First-principles data

Formula & Symmetry & System & Theory & Remark & Result \\
\hline
germanium & - & Hg at a substitutional site, net spin 1 μB at charge -1 and 0 μB at charge -2 & DD-r2SCAN & from an extrapolated curve; such barriers missed their lab check, and real ones can be far lower & height of the crossing point above the initial-state minimum in the configuration coordinate diagram, hole capture at q = -2 0.75 eV \\
N₂ adsorbed on an α-cristobalite SiO₂(101) slab carrying 4.9 Si-CH₃ per nm² & - & coverage 0.61 per nm², intact & r2SCAN+rVV10 & - & net atoms-in-molecules (Bader) charge on the adsorbate -0.01 e; adsorption-induced vacuum level shift 0.00 eV \\
Si(100)-2×1 saturated with one OH and one H per dimer (OH groups aligned on one side of the row) & - & band of the Mo-Cl stretch of Cl bonded to Mo (mixed with the skeletal bend at Mo bonded to Cl and three O; one mode per cell) at the reacting site after the step O-H* + MoO2Cl2 → O-MoO2Cl* + HCl, 1.2 nm² cell & rev-vdW-DF2 & not checked against measurements; the product may have lower forms & IR band intensity per simulation cell (electric field along the surface normal) 30 km/mol \\
adsorbate-free Ir (111) facet & - & N atom (bonded to 2 C and Ta; N-C 1.45 to 1.47 Å, N-Ta 2.06 Å) of intact adsorbed Ta(NMe2)5, coverage 0.98 per nm² & r2SCAN+rVV10 & partly dissociated, with a bond stretched by over 18% & Δz above the uppermost heavy atom of the adsorbate-free surface 3.5 Å \\
glassy InGaZnO₄ & - & O atom (bonded to 2 In and 2 Zn; to 2 In and 1 Zn without the defect; 2.55 Å from the defect) at an O vacancy holding two H (charge 0; as two H on metals; the missing O was bonded to 1 Ga and 3 Zn; nearest metals Zn at 1.7 Å, Zn at 1.9 Å, Zn at 2.5 Å, Ga at 3.1 Å and In at 3.4 Å) & DFT-r2SCAN & not checked against measurements; a learned potential made the glass; with the core hole its sign may differ & ΔEB(O 1s, initial state) with respect to the pristine-film O average 0.24 eV; initial-state contribution to the O 1s binding energy shift, referenced to the same atom with no defect present -0.13 eV \\
nickel monoaluminide & #221 & in tension along [100], other stresses relaxed & DFT-r2SCAN & - & true tensile stress σ at ε = 1% 1.09 GPa; true tensile stress σ at ε = 2.5% 2.42 GPa; true tensile stress σ at ε = 5% 4.37 GPa; true tensile stress σ at ε = 7.5% 6.00 GPa; true tensile stress σ at ε = 10% 7.16 GPa; true tensile stress σ at ε = 12.5% 8.21 GPa \\
splitting of chemisorbed C₂H₂ into adsorbed CHC and a hydrogen adatom on Al-terminated Al₃Ti(110) & - & - & r2SCAN+rVV10//rev-vdW-DF2 & not checked against measurements & reaction energy relative to isolated adsorbed species, without coadsorbate interactions 0.61 eV \\
La3Os & Pnma & r2SCAN structure, axes c < a < b & r2SCAN + Boltzmann transport with a constant mean free path & not checked against measurements & orbital magnetoresistance with the field perpendicular to the current (three-axis average, field × mean free path = 100 T nm) 7.3 %; orbital magnetoresistance with the field perpendicular to the current (three-axis average, field × mean free path = 1000 T nm) 130 %; orbital Δρ/ρ (B ∥ I, three-axis average, Bℓ = 100 T nm) 3.8 %; orbital Δρ/ρ (B ∥ I, three-axis average, Bℓ = 1000 T nm) 41 % \\
CH adsorbed on Rh(111) precovered with 2.0 CN per nm² & - & 1.01 nm² cell & optB88-vdW//rev-vdW-DF2 & the same calculation in rev-vdW-DF2 missed its lab check on clean surfaces & reaction energy of formation from gaseous CH₄ and gaseous H₂ 0.69 eV; change in E_ads with respect to the pristine surface (positive = less strongly bound) 0.03 eV \\
bare (110) face of molybdenum & - & reaction Hf(NMe2)4 → Hf(NMe2)3* + NMe2* (Hf(NMe2)4 = tetrakis(dimethylamido)hafnium) at a full inhibitor layer of butanal (bound by butanal → C4H7O* + ½ H2; 5.9 per nm²), 1.54 nm² cell, gas at 10 Pa & transition-state theory on r2SCAN+rVV10 & not checked against measurements; from a constrained structure, not a true saddle; with estimated vibrations & lg(A/s⁻¹) for the forward reaction of the adsorbed reactant, T = 250 °C 9.0; log10(k/s⁻¹) from the adsorbed state at 250 °C -44.9 \\
a 2-atom Ni cluster on monolayer 1T-SnS2 & - & lowest form found, including any reaction with the surface & rev-vdW-DF2 & the same calculation in r2SCAN+rVV10 missed its lab check; an atom lies within the surface; it reacts with the surface, and a lower structure may well be missing; the program warned about an electronic state & cluster binding energy per atom with respect to atoms in vacuum (> 0 if bound) 4.46 eV \\
AlFI2 adsorbed on Al/Ir-terminated IrAl(110) & - & - & optB88-vdW//rev-vdW-DF2 & the same calculation in rev-vdW-DF2 missed its lab check; some starts fell apart, so it may be short-lived & E_ads (negative if bound) -3.09 eV; formation energy referenced to solid Al and gas-phase HF, HI and H₂ -6.40 eV \\
Zr-doped 180° (110) domain wall (Zr on the Hf site) in the polar orthorhombic Pca2_1 phase of Hf₀.₅Zr₀.₅O₂ & - & with the tetragonal pattern reversed and the polar layers in register, cations ordered in planes that alternate along c, charge 0, defect at (0, 0, 0) of the non-polar parent's cell, one defect per 74 Å² of wall & r2SCAN+rVV10 & not checked against measurements & Eb to the domain wall (positive if attractive) 0.001 eV; magnitude of the defect energy difference between the two domains 0.000 eV \\
reaction RuO(Cp)* → RuO* + (Cp)* on Ru(0001) & - & - & optB88-vdW//rev-vdW-DF2 & this method puts whole depositions too far uphill & reaction energy relative to isolated adsorbed species, without coadsorbate interactions -0.10 eV \\
SiH3(NMe2) adsorbed on bare monoclinic HfO2(001) & - & coverage 0.95 per nm², reacted: split into SiC2H8N (on Hf and O) and H (on Hf), 1 Si-H bond opened & ωB97M-V//r2SCAN+rVV10 & not checked against measurements; the surface is metastable, as it has a lower form; other products may be lower & reactive adsorption energy from the gas (negative if exothermic) -3.11 eV \\
gas-phase reaction CH3CH2OH + Si(NH2)(OSiH3)3 → NH3 + Si(OSiH3)3(OCH2CH3) & - & second reactant: a molecular model of an amino group on oxide; surface modeled: silicon oxynitride & ωB97X-D3(BJ) & - & bond length r(H–O) (reactant 1, reacting bond) 0.96 Å; MBO(H–O) for the reacting bond in the first reactant 0.98; r(Si-N) for the reacting bond of reactant 2 1.70 Å; Si-N Mayer BO (reacting bond, reactant 2) 1.31; reaction-site Si charge in the second reactant from Hirshfeld population analysis 0.58 e \\